PBE run on Ca2FeRh4C4 [Fmmm] finished: unit-cell edge length a = 5.357 Å, b-axis lattice constant = 9.749 Å, unit-cell parameter c = 10.71 Å
PBEsol run on Zr2N2S [P63/mmc] finished: lowest q = 0 optical phonon frequency ν_opt (minus sign if imaginary) = 73.78 cm^-1, mean electronic dielectric constant ε_∞ = 9.754, polarization-averaged long-wavelength refractive index = 3.123
MACE-MPA-0 (machine-learned potential) run on CdZnSSe [P3m1] finished: elastic stiffness constant C44 = 15.33 GPa, Voigt-Reuss-Hill Poisson ratio ν_VRH = 0.334, polycrystalline longitudinal elastic wave velocity v_l = 3.866 km/s, shear sound speed (polycrystalline) = 1.929 km/s, Debye temperature from elastic constants = 220.8 K
PBEsol run on LiAlF4 [P-43m] finished: Hill-averaged shear modulus G_H = 15.59 GPa, E_Hill = 42.16 GPa, elastic stiffness constant C11 = 55.18 GPa, elastic stiffness constant C12 = 43.82 GPa, elastic stiffness constant C44 = 29.77 GPa